Sr2MgZn3 intermetallic [Fmmm, no. 69] by DFT-r2SCAN -> spectral width of the hyperbolic regime 0.00 eV, mean interband ε″ (800–2500 nm) 21
Mg5Pd2Pt intermetallic [Pbam, no. 55] by DFT-r2SCAN -> spectral width of the hyperbolic regime 0.00 eV, mean interband ε″ (800–2500 nm) 52